{"formula": "Ni2Pd6Te", "sg": "Immm", "xc": "r²SCAN", "energy of formation [eV/atom]": -0.05}
{"formula": "GeLa₂O₆Sr", "sg": "Pna2₁", "case": "spin polarisation off", "xc": "r²SCAN+U", "energy of formation [eV/atom]": -3.14}
{"formula": "AlBO₆SiV", "sg": "P2₁/c", "xc": "r²SCAN+U", "energy of formation [eV/atom]": -2.85}
{"formula": "Al₂HfN₃", "sg": "Cmc2₁", "xc": "r²SCAN", "energy of formation [eV/atom]": -1.43}
{"formula": "InN₂TiW", "sg": "Amm2", "xc": "r²SCAN", "energy of formation [eV/atom]": -0.90}
{"formula": "MoAgSi2", "sg": "P4/nmm", "xc": "r²SCAN", "energy of formation [eV/atom]": -0.30}
{"formula": "Sc2TeSe", "sg": "R3m", "xc": "r²SCAN", "energy of formation [eV/atom]": -1.57}
{"formula": "Be₅O₂₄Si₆Zn₇", "sg": "P1", "xc": "HSE06", "energy of formation [eV/atom]": -2.45}
{"formula": "Ga₂Si", "sg": "P2/c", "xc": "r²SCAN", "energy of formation [eV/atom]": 0.03}
{"formula": "Bi₂CoTe₅", "sg": "P-1", "xc": "r²SCAN+rVV10", "energy of formation [eV/atom]": -0.20}
{"formula": "BiVO₄ (BVO)", "sg": "Ama2", "xc": "r²SCAN", "energy of formation [eV/atom]": -1.96}
{"formula": "Pd3AgH4", "sg": "Fm-3m", "xc": "r²SCAN", "energy of formation [eV/atom]": -0.05}
{"formula": "Al(NO3)2F", "sg": "C2/c", "xc": "r²SCAN+rVV10", "energy of formation [eV/atom]": -1.24}
{"formula": "ordered V₃Sb₀.₅P₀.₅", "sg": "Pmna", "xc": "r²SCAN", "energy of formation [eV/atom]": -0.47}
{"formula": "Cu₂O₃Zr", "sg": "P-1", "xc": "r²SCAN", "energy of formation [eV/atom]": -2.07}
{"formula": "Au₄MoTe₄", "sg": "P6₃/mmc", "xc": "r²SCAN+rVV10", "energy of formation [eV/atom]": 0.05}